DFT results

[ωB97X-D3(BJ)] the gas-phase silylation TiBr4 + Si2H6 → Ti(SiH3)Br3 + SiH3Br: bond length r(Ti–Br) (reactant 1, reacting bond) = 2.30 Å, Mayer bond order in reactant 1 of the Ti–Br bond involved in the reaction = 1.24, Hirshfeld charge q_Ti in reactant 1 = 0.30 e, length of the Si-Si bond of the second reactant that undergoes reaction = 2.33 Å, Mayer bond order of the reactive silicon–silicon bond in reactant 2 = 0.95, Hirshfeld partial charge on Si at the reaction site of the second reactant = 0.2 e
[ωB97X-D3(BJ)] saddle point of the gas-phase TiBr4 + CH3CH(CH3)OH → Ti(CH3CH(CH3)O)Br3 + HBr protolysis step, along the singlet reaction coordinate: distance between the Ti and Br atoms of the bond being broken = 2.90 Å, MBO(Ti–Br) for the breaking bond = 0.44, distance between the H and O atoms of the bond being broken = 1.32 Å, MBO(H–O) for the breaking bond = 0.27, Ti-O distance (forming bond) = 1.85 Å, Mayer's bond order for the nascent titanium-oxygen bond = 0.81
[ωB97X-D3(BJ)] the transition state of the gas-phase ligand exchange TiBr4 + Al(C2H5)3 → Ti(C2H5)Br3 + Al(C2H5)2Br, singlet path, step 1 of 2: distance between the Ti and Br atoms whose bond is broken in the reaction = 2.38 Å, titanium-bromine bond order from Mayer analysis for the bond that the reaction breaks = 1.01, distance between the Al and C atoms whose bond is broken in the reaction = 1.99 Å, aluminum-carbon bond order from Mayer analysis for the bond that the reaction breaks = 0.95, Ti–C separation for the bond created by the reaction = 3.12 Å, titanium-carbon bond order from Mayer analysis for the bond that the reaction forms = 0.11
[PBE0-D3(BJ)] gaseous TiBr4: distance from the central Ti to the ligand Br atom = 2.311 Å, q(Ti) of the central atom, IAO = 1.04 e, Q_Bader of the central Ti = 1.91 e
[ωB97X-D3(BJ)] exchange reaction TiBr4(g) + AlH3(g) → TiHBr3(g) + AlH2Br(g): bond length r(Ti–Br) (reactant 1, reacting bond) = 2.30 Å, Mayer bond order in reactant 1 of the Ti–Br bond involved in the reaction = 1.24, Hirshfeld charge q_Ti in reactant 1 = 0.30 e, reacting Al-H bond distance in reactant 2 = 1.59 Å, BO_Mayer(Al–H) of the reacting bond in reactant 2 = 0.95, aluminum partial charge in reactant 2 (Hirshfeld scheme) = 0.49 e
[ωB97X-D3(BJ)] gas-phase silylation TS for TiBr4 + Si2Cl6 → Ti(SiCl3)Br3 + SiBrCl3, along the singlet reaction coordinate: distance between the Ti and Br atoms of the bond being broken = 2.61 Å, MBO(Ti–Br) for the breaking bond = 0.61, length of the breaking Si–Si bond = 2.74 Å, Si-Si Mayer bond order (breaking bond) = 0.45, Ti-Si distance (forming bond) = 2.80 Å, Mayer's bond order for the nascent titanium-silicon bond = 0.41
[ωB97X-D3(BJ)] exchange reaction TiBr4(g) + Al(C2H5)3(g) → Ti(C2H5)Br3(g) + Al(C2H5)2Br(g): bond length r(Ti–Br) (reactant 1, reacting bond) = 2.30 Å, Mayer bond order in reactant 1 of the Ti–Br bond involved in the reaction = 1.24, Hirshfeld charge q_Ti in reactant 1 = 0.30 e, reacting Al-C bond distance in reactant 2 = 1.96 Å, BO_Mayer(Al–C) of the reacting bond in reactant 2 = 1.03, aluminum partial charge in reactant 2 (Hirshfeld scheme) = 0.57 e
[ωB97X-D3(BJ)] exchange reaction TiBr4(g) + SiH2Cl2(g) → TiBr3Cl(g) + SiH2BrCl(g): bond length r(Ti–Br) (reactant 1, reacting bond) = 2.30 Å, Mayer bond order in reactant 1 of the Ti–Br bond involved in the reaction = 1.24, Hirshfeld charge q_Ti in reactant 1 = 0.30 e, reacting Si-Cl bond distance in reactant 2 = 2.04 Å, BO_Mayer(Si–Cl) of the reacting bond in reactant 2 = 1.18, silicon partial charge in reactant 2 (Hirshfeld scheme) = 0.35 e
[ωB97X-D3(BJ)] protonolysis reaction TiBr4(g) + N2H4(g) → Ti(NH2NH)Br3(g) + HBr(g): bond length r(Ti–Br) (reactant 1, reacting bond) = 2.30 Å, Mayer bond order in reactant 1 of the Ti–Br bond involved in the reaction = 1.24, Hirshfeld charge q_Ti in reactant 1 = 0.30 e, reacting H-N bond distance in reactant 2 = 1.02 Å, BO_Mayer(H–N) of the reacting bond in reactant 2 = 0.99
[ωB97X-D3(BJ)] product adduct of the vapor-phase abstraction step TiBr4 + SiCl3 → TiBr3 + SiBrCl3, spin doublet: distance between the Ti and Br atoms whose bond is broken in the reaction = 2.62 Å, titanium-bromine bond order from Mayer analysis for the bond that the reaction breaks = 0.45, Si–Br separation for the bond created by the reaction = 2.24 Å, silicon-bromine bond order from Mayer analysis for the bond that the reaction forms = 1.01
[ωB97X-D3(BJ)] first-order saddle point on the gas-phase ligand-exchange pathway from TiBr4 + BCl3 to TiBr3Cl + BBrCl2, S = 0 pathway, step 2 of 2: distance between the Ti and Br atoms whose bond is broken in the reaction = 2.81 Å, titanium-bromine bond order from Mayer analysis for the bond that the reaction breaks = 0.40, distance between the B and Cl atoms whose bond is broken in the reaction = 2.36 Å, boron-chlorine bond order from Mayer analysis for the bond that the reaction breaks = 0.38, Ti–Cl separation for the bond created by the reaction = 2.28 Å, titanium-chlorine bond order from Mayer analysis for the bond that the reaction forms = 0.90
[PBE0-D3(BJ)] gaseous TiBr(NMe2)3: distance from the central Ti to the ligand Br atom = 2.431 Å, distance from the central Ti to the ligand N atom = 1.870 Å, q(Ti) of the central atom, IAO = 1.24 e, Q_Bader of the central Ti = 2.05 e
[ωB97X-D3(BJ)] the gas-phase protolysis TiBr4 + HCOOH → Ti(HCOO)Br3 + HBr: bond length r(Ti–Br) (reactant 1, reacting bond) = 2.30 Å, Mayer bond order in reactant 1 of the Ti–Br bond involved in the reaction = 1.24, Hirshfeld charge q_Ti in reactant 1 = 0.30 e, reacting H-O bond distance in reactant 2 = 0.97 Å, BO_Mayer(H–O) of the reacting bond in reactant 2 = 0.95
[ωB97X-D3(BJ)] product adduct in the gas-phase ligand-exchange reaction of TiBr4 with Al(C2H5)3 to give Ti(C2H5)Br3 and Al(C2H5)2Br, spin singlet: distance between the Ti and Br atoms whose bond is broken in the reaction = 2.60 Å, titanium-bromine bond order from Mayer analysis for the bond that the reaction breaks = 0.63, distance between the Al and C atoms whose bond is broken in the reaction = 4.20 Å, aluminum-carbon bond order from Mayer analysis for the bond that the reaction breaks = 0.00, Ti–C separation for the bond created by the reaction = 2.00 Å, titanium-carbon bond order from Mayer analysis for the bond that the reaction forms = 1.22